Fe2O3 (Pna21, #33) / r²SCAN+U+rVV10 / density: 5.01 g/cm^3 / formation energy with respect to competing phases: 41 meV atom⁻¹; vs observed: Fe2O3 (hematite, R-3c): density 5.26 g/cm³ (from specific gravity)
NaNi3O6 (C2/m) / r²SCAN+U+rVV10 / shear modulus of elasticity: 46.7 GPa / elastic modulus (E): 117 GPa
TiSeF8 (P21/c) / r²SCAN+rVV10 / density: 3.32 g/cm^3 / formation energy with respect to competing phases: -7 meV atom⁻¹ / cohesive energy per atom: 4.22 eV atom⁻¹
Ga5Ge2 (C2, #5) / r2SCAN / calculated electronic band gap: 0.39 eV
GaV2O4 (P2/c) / r²SCAN+U / altermagnetic (AM) stabilisation energy ΔE = min(E_non-AM) − min(EAM): -15.1 meV per magnetic atom
VO2 (C2/c, #15) / r²SCAN+U (remark: the magnetic order is undecided) / maximum local moment m_max: 1.50 Bohr magnetons / saturation magnetization: 0.33 T / ferromagnetic stabilization energy relative to the lowest competing magnetic order: 1 meV per magnetic atom
CuCd2O3 (Immm, #71), start: HSE06 / DFT (HSE06) / HSE06 band gap before the G0W0 quasiparticle correction: 1.19 eV
Ca2CuNiN2 (P42/mnm, #136), (001) face / r2SCAN / surface energy γ: 1.37 J/m²
CsRbSc6In6(NO2)2F40 (P-1, #2) / r2SCAN / shear modulus of elasticity: 17 GPa / elastic modulus (E): 41 GPa
Mn8Co16Si7As (Fm-3m, #225) / r2SCAN / net spin moment: 1.28 μB/atom
Cu5AlO3S (P1) / r²SCAN+rVV10 / formation energy from the elements: -1.10 eV atom⁻¹
K2GeSi (P23, #195) / HSE06 / calculated direct band gap: 1.51 eV / calculated fundamental gap including spin–orbit effects: 1.51 eV
ThFeCo3Ir (P-6m2) / r2SCAN / maximum local moment m_max: 2.93 Bohr magnetons / saturation magnetization: 1.01 T / Fermi-level spin polarization magnitude: 74 % / ferromagnetic stabilization energy relative to the lowest competing magnetic order: 64 meV per magnetic atom
Zn2AlO2(AsO4) (Cmcm, #63) / r²SCAN+rVV10 / net spin moment: 0.00 μB/atom
Ba2ReCO3 (Immm, #71) / r2SCAN / net spin moment: 0.00 μB/atom
Mo3Fe (Pm-3n), j: 0.53, double counting: fixed, bands: r2scan, kelvin: 600 / r²SCAN+DMFT at 600 K with J = 0.53 eV and a fixed double counting / magnetic-ion contribution to the states at the poorer edge of the DMFT gap (0 if there is no gap or a wide band sets it): 0.00 %
Nb2O3 (P4/m, #83) / r2SCAN / formation energy from the elements: -2.50 eV atom⁻¹
MnVO3 (P-1, #2) / r²SCAN+U / formation energy from the elements: -2.33 eV atom⁻¹
Mg4CoNi (F-43m, #216) / r2SCAN / calculated electronic band gap: 0.00 eV
VMn3C (Pm-3m, #221), j: 0.85, double counting: fixed, bands: r2scan, kelvin: 600 / r²SCAN+DMFT at 600 K with J = 0.85 eV and a fixed double counting, paramagnetic / DMFT gap in the paramagnetic phase: 0.0 eV / largest dynamically screened local magnetic moment along a single axis in the paramagnetic phase (DMFT): 1.27 Bohr magnetons / largest single-axis instantaneous local moment from dynamical mean-field theory: 2.44 Bohr magnetons
Cu7Se4 (P-3m1, #164), non-spin-polarized / r²SCAN+rVV10 / formation energy from the elements: -0.14 eV atom⁻¹
LiCa2Mn2P3 (Cmcm, #63) / HSE06 / calculated direct band gap: 1.50 eV
CaPb2IrO6 (P21/c) / r2SCAN / volume per atom: 13.9 Å^3/atom
Ta2CN (P63/mmc, #194) / r2SCAN / volume per atom: 11.1 Å^3/atom
Nb4S5 (R3m, #160) / r²SCAN+rVV10 / net spin moment: 0.00 μB/atom
In2GeO2 (P-421m, #113) / r2SCAN / volume per atom: 19.3 Å^3/atom
CrSn3P4 (P-3, #147) / r²SCAN+rVV10 (remark: the magnetic order is undecided) / net spin moment: 0.35 μB/atom
CuRuO5 (C2/c) / r²SCAN+rVV10 (remark: the magnetic order is undecided) / net spin moment: 0.06 μB/atom
LiAlH4 (P21/c), (11-1) surface / r2SCAN / surface energy γ: 0.44 J/m²
BaMn2P2 (I4/mmm, #139) / HSE06 / calculated direct band gap: 1.19 eV
Fe7Co8Sb (Pm-3m) / r2SCAN / volume per atom: 12.0 Å^3/atom
La2YCuO5 (P21/m, #11) / r2SCAN / volume per atom: 17.0 Å^3/atom